We ran r²SCAN on CuMgZn2Se4 [I-42m] and found that its volume is 23.0 Å^3/atom.

We ran r²SCAN on tetragonal CaCu<sub>9</sub>Zn<sub>2</sub> [No. 141] and found that its magnitude of C<sub>Q</sub>(Zn) is 6.54 MHz and its highest Zn NQR frequency is 1.77 MHz.

When monoclinic CsYFeS<sub>3</sub> [No. 11] is calculated with r2SCAN+rVV10, the volume is 27.6 Å^3/atom.

We ran r²SCAN on tetragonal LaRh<sub>2</sub>GeBi [No. 129] and found that its ⟨q<sub>Bader</sub>⟩(La) is 1.56 e, its ⟨q<sub>Bader</sub>⟩(Rh) is -0.75 e, its ⟨q<sub>Bader</sub>⟩(Ge) is -0.03 e and its ⟨q<sub>Bader</sub>⟩(Bi) is -0.04 e.

When Mn3FeAsP3 [Pm] is calculated with r²SCAN, the elastic stiffness constant C<sub>46</sub> is 1.6 GPa.

When tetragonal Zr<sub>2</sub>Ru<sub>5</sub>GeSi<sub>2</sub> [No. 127] is calculated with r²SCAN, the CIE 1976 lightness is 74, the color coordinate a* is 4, the yellowness (b*) is -3 and the C* (CIELAB color) is 5.

When orthorhombic Sc<sub>5</sub>Co<sub>2</sub>In<sub>4</sub> [No. 55] is calculated with r²SCAN, the ⟨q<sub>Bader</sub>⟩(Sc) is 1.40 e, the ⟨q<sub>Bader</sub>⟩(Co) is -1.42 e and the ⟨q<sub>Bader</sub>⟩(In) is -1.04 e.

When tetragonal HgIn<sub>8</sub> [No. 139] is calculated with r²SCAN, the bandwidth of hyperbolic dispersion is 0.00 eV and the average interband contribution to Im(ε) in the 800–2500 nm range is 32.

When hexagonal nickel monoarsenide [No. 187] is calculated with r²SCAN, the orbital-resolved DOS at E<sub>F</sub> for Ni 3d (eV⁻¹ per Ni atom) is 0.60, the orbital-resolved DOS at E<sub>F</sub> for As 4s (eV⁻¹ per As atom) is 0.10 and the orbital-resolved DOS at E<sub>F</sub> for As 4p (eV⁻¹ per As atom) is 0.37.

We ran r²SCAN on orthorhombic La<sub>3</sub>Cu<sub>2</sub>Zn<sub>2</sub>Si<sub>4</sub> [No. 71] and found that its magnitude of C<sub>Q</sub>(Zn) is 12.0 MHz and its highest Zn NQR frequency is 3.48 MHz.

We ran r²SCAN on hexagonal Nb<sub>2</sub>PdGa<sub>3</sub> [No. 194] and found that its mean Bader atomic volume of niobium is 16.3 Å3, its mean Bader atomic volume of palladium is 17.8 Å3 and its mean Bader atomic volume of gallium is 14.0 Å3.

We ran r2SCAN shifted to the HSE06 gap on orthorhombic Cs<sub>2</sub>Li<sub>2</sub>RhO<sub>4</sub> [No. 71] and found that its refractive index n<sub>a</sub> at 589 nm is 2.35, its RI at 589 nm (along b) is 1.99 and its refractive index for 589 nm light polarised parallel to the c-axis is 2.42.

We ran r²SCAN on tetragonal bismuth orthotantalate [No. 88] and found that its n(Bi 6s) per atom summed over filled states is 1.8, its VBM-referenced center of mass of the occupied Bi 6s partial DOS is -7.96 eV, its n(Bi 6p) per atom summed over filled states is 1.1, its VBM-referenced center of mass of the occupied Bi 6p partial DOS is -4.40 eV, its n(Ta 5d) per atom summed over filled states is 2.4 and its VBM-referenced center of mass of the occupied Ta 5d partial DOS is -3.88 eV.

When monoclinic YCuSe<sub>2</sub> [No. 12] is calculated with r2SCAN + spin-orbit coupling, the E<sub>g</sub> (r2SCAN+SOC) is 1.35 eV.

When tetragonal YFeB [No. 129] is calculated with r2SCAN+rVV10, the d ln μ/d ln V of the magnetic moment μ is 0.43 and the inverse volume compressibility is 86.2 GPa.

When MgAlCrO<sub>4</sub> spinel [No. 74] is calculated with r2SCAN+U, the net magnetization is 0.00 μ_B/atom.